shorted parallel-plate capacitor made of (0001)-oriented WZ Al₀.₆₇Sc₀.₃₃N and (111)-oriented, tantalum-terminated TaN electrodes, 8 cation planes thick, ordered alloy with zigzag chains of the rarer cation, rock-salt TaN strained to fit the film, abrupt single-domain model, at the interface that the polarization points toward by r²SCAN+rVV10 (remark: not checked against measurements; the electrode is strained by up to 5.4%) => number of contacts per unit area between film Sc and electrode Ta atoms 10.9 per nm², minimum distance between Sc in the film and Ta in the electrode 3.00 Å, interatomic distance averaged over Sc(film)···Ta(electrode) contacts 3.06 Å